DFT results

Ru(0001) with a (2×2) overlayer of 0.25 ML O in hcp hollow sites, reaction [C4H9S]* + HfCl4 → Cl* + [C4H9S]HfCl3 at a full inhibitor layer of butanethiol (bound by BuSH → C4H9S* + ½ H2; 5.7 per nm²), 1.76 nm² supercell | rev-vdW-DF2//r2SCAN+rVV10 (remark: not checked against measurements; from a constrained structure, not a true saddle; the top may be a constrained point on the way into the layer) | apparent activation energy relative to the separated reactants 2.35 eV
pristine Cu(111), reaction Ru(EtCp)2 → Ru(EtCp)* + EtCp* (Ru(EtCp)2 = bis(ethylcyclopentadienyl)ruthenium) at a full inhibitor layer of 1-hexene (bound by BuCHCH2 → C6H11* + ½ H2; 2.7 per nm²), less one molecule per cell,, 1.48 nm² supercell | r2SCAN+rVV10 (remark: not checked against measurements; from a constrained structure, not a true saddle; the inhibitors move aside, over an unknown barrier) | apparent activation energy relative to the separated reactants 0.72 eV | activation energy from the adsorbed state 1.97 eV
bare TiN(100) surface, reaction [C4H10N]* + Mo(CO)6 → [C4H10N]Mo(CO)5* + CO at a full inhibitor layer of butylamine (bound by BuNH2 → C4H10N* + ½ H2; 5.6 per nm²), less one molecule per cell,, 1.78 nm² supercell | rev-vdW-DF2//r2SCAN+rVV10 (remark: not checked against measurements; from a constrained structure, not a true saddle) | apparent activation energy relative to the separated reactants 1.69 eV | activation energy from the adsorbed state 1.72 eV
fluorine-functionalized amorphous HfO2 at a coverage of 6.7 F/nm², reaction Ru(tmm)(CO)3 → Ru(tmm)(CO)2* + CO (Ru(tmm)(CO)3 = tricarbonyl(trimethylenemethane)ruthenium) at a full inhibitor layer of aniline (bound by aniline → aniline*; 3.3 per nm²), 1.19 nm² supercell | rev-vdW-DF2//r2SCAN+rVV10 (remark: not checked against measurements; from a constrained structure, not a true saddle; one patch of a glass that a learned potential made; the slab has a lower form) | apparent activation energy relative to the separated reactants 2.13 eV | activation energy from the adsorbed state 2.64 eV | ΔETS, inhibited minus uninhibited surface, each at its best site 1.23 eV
methylated a-SiO2 slab modeling SiOCH, bearing 2.8 Si-CH3 groups and 1.4 OH groups per nm², reaction O-[C3H9Si]* + Cu(hfac)2 → O-Cu(hfac)* + [C3H9Si]hfac (Cu(hfac)2 = bis(hexafluoroacetylacetonato)copper) at a full inhibitor layer of (dimethylamino)trimethylsilane (bound by SiMe3(NMe2) + H* → SiC3H9* + C2H7N; 0.7 per nm²), 1.45 nm² supercell | HSE06-D3(BJ)//r2SCAN+rVV10 (remark: not checked against measurements; an unconfirmed saddle; one patch of a glass that a learned potential made; the slab may have a lower form) | apparent activation energy relative to the separated reactants 1.24 eV
pristine W(110), reaction Hf(NMe2)4 → C8H23HfN4* + H* (by C-H scission; Hf(NMe2)4 = tetrakis(dimethylamido)hafnium) at a full inhibitor layer of phenylphosphonic acid (bound by PhPO3H2 → PC6H6O3* + ½ H2; 2.0 per nm²), less one molecule per cell,, 1.48 nm² supercell | r2SCAN+rVV10 (remark: not checked against measurements) | apparent activation energy relative to the separated reactants -2.28 eV | activation energy from the adsorbed state 0.32 eV | ΔETS, inhibited minus uninhibited surface, each at its best site 1.34 eV | reaction energy with the products still adsorbed, referenced to the separated reactants -2.95 eV